## a free-standing (001) film of 6 cation layers cut from polar orthorhombic (Pca21) HfO2, polar axis c, at +1.5% biaxial strain, bare, faces named by its polarization as cut
one-shot HSE06 on r²SCAN+rVV10 orbitals and geometries results
remark: not checked against measurements; the film left that phase as it relaxed, and what it became depends on the search; the k-mesh can miss a band edge
ionization potential (IP) on the positive-polarization side: 8.05 eV
ionisation energy at the polarisation's negative face: 8.05 eV
depth of the conduction band minimum below the vacuum level of the positive polar face: 2.65 eV
electron affinity (negative polarization face): 2.65 eV
calculated energy band gap (counting any surface states): 5.4 eV

## m-ZrO₂ (111) slab in vacuum (P21/c, 2 cation layers), bare
r²SCAN+rVV10 results
remark: the same calculation in HSE06 missed its lab check; the k-mesh can miss a band edge
IE from the bulk valence band edge (two-face mean): 7.19 eV

## freestanding (100)-oriented tetragonal Hf₀.₅Zr₀.₅O₂ (P42/nmc) thin film with a thickness of 5 cation layers, indexed on a 3.6 × 3.6 × 5.2 Å cell, Hf and Zr in alternate planes, bare
one-shot HSE06 on r²SCAN+rVV10 orbitals and geometries results
remark: not checked against measurements; the k-mesh can miss a band edge
average ionization potential of the two surfaces: 6.20 eV
χ (mean of both faces): 1.44 eV
calculated energy band gap (counting any surface states): 4.8 eV